Calculated properties

crystal & symmetry & system & theory & result \\
\hline
cubic NaBaZrNbO$_6$ & F$\bar{4}$3m & - & revPBE & calculated electronic band gap 2.42 eV \\
tetragonal KLaSn$_2$O$_6$ & P4/mmm & +3% uniaxial strain along [001], other dimensions held & PBEsol & average distance from each atom to its closest neighbor 2.209 angstrom; minimum first-shell distance around La 2.711 angstrom; distance from La to its farthest first-shell neighbor 2.862 angstrom \\
rhombohedral potassium niobate & R3m & - & PBEsol & electron band mass 0.65 m_0 \\
trigonal MgZn$_2$O$_3$ & P3m1 & - & CHGNet 0.3.0 (machine-learned potential) & mean atomic volume 12.3 A^3/atom \\
tetragonal magnesium niobate (MgNb$_2$O$_6$) & P4$_2$/mnm & -1.5% biaxial strain in the (001) plane & PBEsol & directional harmonic mean hole mass ⟨1/m$_h$*⟩⁻¹ 1.806 m_0; E(ε) − E(0) 5.395 meV per atom; mean biaxial stress (tension positive) -4.805 GPa \\
monoclinic HgZnS$_2$ & Cm & -3% uniaxial strain along [010] & Stillinger-Weber (force field) & E(ε) − E(0) 4.730 meV per atom; uniaxial stress σ (positive in tension) -1.959 GPa \\
Mg3ZnSi4N8 & P1 & - & PBE0 & calculated minimum direct band gap 6.422 eV \\
BaK2S2 & P-3m1 & - & PBEsol & min. optical phonon freq. at Γ (imag. as negative) 81.81 1/cm; mean clamped-ion dielectric constant 3.897; n$_{avg}$ (long-wavelength limit, mean over directions) 1.974; signed birefringence (n$_ε$ − n$_ω$) -0.068 \\